Calculated properties

crystal, case, theory, total spin population on the N atoms [electrons], total spin population on the Si atoms [electrons], total spin population on the Zn atoms [electrons]
β-Si3N4, "point defect Zn_Si, charge state 0, S = 1, approximately Cs symmetry", PBEsol on HSE06 geometries, 1.94, 0.02, 0.04